Simulation summary

Task: estimate the rev-vdW-DF2 result for a 2D form of Fe2PCl [P4mm] (1-layer).
Answer: magnetic moment 1.13 μB/atom

Task: estimate the HSE06 result for the (11-20) surface of In2PAs [R3m] (6.4 Å film).
Answer: computed Eg^dir 1.477 eV

Q: What does PBEsol give for the (110) surface of ZrTiSi4 [F222] (8.5 Å film)?
A: The density of states within about 0.2 eV of the Fermi energy is 0.611 states/eV per atom.

Q: What does LDA give for a 2D form of TiSnSSe3 [Pm] (2-layer stack)?
A: The density of states within about 0.2 eV of the Fermi energy is 0.222 states/eV per atom.

Task: estimate the PBE result for the neutral nitrogen vacancy in a sheet of BN (boron nitride) (supercell of 32 atoms).
Answer: VBM depth below vacuum 3.15 eV

Task: estimate the PBE result for a neutral boron interstitial in Ta2NbN3 [Pmc21] (supercell of 24 atoms).
Answer: density of states within about 0.4 eV of the Fermi energy 0.243 states/eV per atom

Task: estimate the PBE result for the (010) surface of TiTaNbMo3 [Cmm2] (9.1-Å-thick slab) (remark: doubtful: it includes the strain energy of another functional's geometry).
Answer: surface energy σ 2.44 J m⁻²

Task: estimate the r2SCAN result for molybdenum on the niobium site (site 2 of 2) in HfNb3C4 [R-3m] (1 out of 12).
Answer: density of states within about 0.4 eV of the Fermi energy 0.296 states/eV per atom

Task: estimate the r2SCAN+rVV10 result for the (110) surface of Li2AgSn [F-43m] (9.3-Å-thick slab) (remark: doubtful: it includes the strain energy of another functional's geometry).
Answer: surface energy σ 0.89 J m⁻²

Task: estimate the HSE06@PBE result for the (11-20) surface of ZnSiN2 (zinc silicon nitride) [P3m1] (6.1-Å-thick slab).
Answer: computed electronic band gap 2.74 eV

Task: estimate the MACE-MPA-0 (machine-learned potential) result for W3MoTe2Se6 [Pm] (remark: doubtful: it includes the strain energy of another functional's geometry).
Answer: heat of formation -0.41 eV per atom

Task: estimate the r2SCAN result for the neutral boron vacancy in WB4 (tungsten tetraboride) [Immm] (supercell of 40 atoms).
Answer: density of states within about 0.4 eV of the Fermi energy 0.171 states/eV per atom